First-principles data

Formula; Method; Remark; Solute segregation energy from the preferred site in bulk molybdenum (negative for binding) [eV]
Ru migration along a Σ3 [1-10](111) symmetric tilt boundary of bcc-Mo; RPBE; the same calculation in r2SCAN missed its lab check; -1.07